Simulation summary

DFT-HSE06 run on HZO (HfZrO₄) in Pc, No. 7, Ag-for-Hf substitution, total magnetic moment 2 μB for q = +1 and 1 μB for q = 0, metastable configuration at q = 0 (remark: the same atoms are lower as another defect; such energies were too low in their lab check) finished: vertical emission energy if radiative (electron capture at charge +1) = 3.79 eV
HSE06 ΔSCF on r2SCAN+rVV10 geometries run on bare GaN (101̄0) substrate, O atom (in C3H7O; bonded to C, and to Ga of the surface) of reacted iPrOH (split into C3H7O (on Ga) and H (on N)), adsorption density 1.01 nm⁻² (remark: not checked against measurements; other products may be lower) finished: core-level O 1s binding-energy shift (relative to O bonded to H and C in gaseous iPrOH) = -3.32 eV
DFT-PBEsol run on amorphous HfO₂ surface model (OH coverage = 6.7 nm⁻²), band of the bend of OH bonded to two Hf (the 2nd highest in wavenumber of 6 such; 2 modes per cell), 1.2 nm² supercell (remark: not checked against measurements; one small patch, and a learned potential made the glass) finished: infrared intensity (per cell, field normal to the surface) = 13 km/mol
PBEsol on r2SCAN geometries run on tantalum (Ta) in Im3̄m, No. 229, Pd substituting for Ta at the unstable stacking fault for 1/2[11̄1] slip on (110) (remark: not checked against measurements) finished: segregation energy (on the site nearest the fault plane, negative if bound) = 0.128 eV, segregation energy (on the lowest site near the fault, negative if bound) = 0.033 eV
DFT-r2SCAN run on copper (100) (clean starting surface, added chlorine coverage 1.0 nm⁻²), recoil ejection of CuCl from the surface, kick along the outward normal to the group CuCl as a whole with ligands that it shared with its neighbours, which has 8 Cu-Cu and 3 Cl-Cu bonds to the surface and whose Cu lies 1.67 Å below the highest atom, 1.01 nm² cell at 0 K (remark: this method missed its lab check on differences between elements' cohesive energies) finished: frozen-atom removal energy (to take neutral CuCl far away with every atom frozen) = 5.11 eV
DFT-r2SCAN run on 4H-silicon carbide in P6₃mc, No. 186, B-Al pair (B_Si–Al_Si), 4H stacking, defect charge 0, Si site with 4×C at 1.88 to 1.89 Å plus Si site with 4×C at 1.89 to 1.90 Å (remark: such values missed their lab check) finished: initial-state C 1s binding-energy shift from the perfect crystal (one atom 0.9 Å from the defect's centre) = -0.05 eV, initial-state C 1s binding-energy shift from the perfect crystal (one atom 2.3 Å from the defect's centre) = 1.10 eV, initial-state Si 2p binding-energy shift from the perfect crystal (mean over 2 atoms 2.5 Å from the defect's centre) = -0.07 eV, initial-state C 1s binding-energy shift from the perfect crystal (mean over 2 atoms 2.6 Å from the defect's centre) = -0.59 eV, initial-state C 1s binding-energy shift from the perfect crystal (one atom 2.8 Å from the defect's centre, the lower in value of 2 sorts there) = 0.20 eV, initial-state C 1s binding-energy shift from the perfect crystal (one atom 2.8 Å from the defect's centre, the higher in value of 2 sorts there) = 0.26 eV
r2SCAN+rVV10 run on single N atom on free-standing graphene, divacancy with 4 rim C → O substitutions (remark: bonds of the sheet break open) finished: zero-point correction to the barrier to pass through the sheet from where it lands = -0.03 eV
DFT-HSE06 run on Zn on Si's site near the interface of amorphous SiO₂ on amorphous InGaZnO₄ (model 2), within a-SiO₂, 0.9 Å beyond interface 2, first shell of 4 O (remark: one site in one model; this method missed its lab check) finished: isotropic O-17 hyperfine coupling of the atom with the most spin (charge state -1) = -52.9 MHz
DFT-HSE06 run on Ga3AlP4 in P-43m, Ru on Al's site, an ordered alloy, with the pure elements as reservoirs (remark: a hybrid suits this metal reservoir poorly; not checked against measurements) finished: formation energy with Fermi level in mid gap = 2.29 eV, most stable charge with Fermi level in mid gap = 0.00 e, formation energy with Fermi level at valence band top (charge +1) = 1.25 eV, formation energy with Fermi level at valence band top (charge 0) = 2.29 eV, formation energy with Fermi level at valence band top (charge -1) = 3.70 eV, formation energy with Fermi level at valence band top (charge -2) = 5.67 eV
LAK on r2SCAN geometries run on indium zinc oxide (amorphous, 1 In per 2 Zn), O atom (bonded to 1 In and 3 Zn; 3.66 Å from the defect) at an O vacancy holding one H (charge -1; as H on metal; the missing O was bonded to 3 Zn; nearest metals Zn at 1.7 Å, Zn at 1.7 Å, Zn at 2.8 Å, Zn at 3.1 Å and In at 3.1 Å) (remark: such values missed their lab check; a learned potential made the glass; it may ionize in a larger cell; metals trap two of the electrons, and in HSE06 such forms are almost never as stable as charge +1; includes a lasting rearrangement of the glass) finished: quadrupole coupling C_Q of ¹⁷O = 2.49 MHz
r2SCAN on PBEsol geometries run on copper dialuminide (CuAl₂) in I4/mcm, No. 140, random distribution of Mg on the Al sublattice, concentration 18% on the aluminum sublattice, 11.9 per 100 sites overall finished: rough share of the projected density of states at the Fermi level (on Cu) = 56 %, rough share of the projected density of states at the Fermi level (on Al) = 39 %, rough share of the projected density of states at the Fermi level (on Mg) = 5 %
rev-vdW-DF2 on r2SCAN+rVV10 geometries run on glassy Hf₂Si₂O₅N₂, reaction Si-N + HBr → Si-Br + H-N of one molecule with one Si-N bond, for a single 1.78 Å bond selected for its low transition-state energy, attacked Si coordinated by 2 O and 2 N, leaving N by 1 Si and 3 Hf at 98°, 112° and 136° to that bond (remark: barely checked against measurements; a learned potential made the glass; other bonds change too; probably about 0.2 eV too low, to judge by coupled cluster on molecules; the search is unsure in glasses with a metal; the highest of 2 saddles; includes the molecule's move from another atom, where it may react more easily; a higher saddle may lie on the way) finished: activation barrier (from the molecule's lowest state beside the bond) = 1.51 eV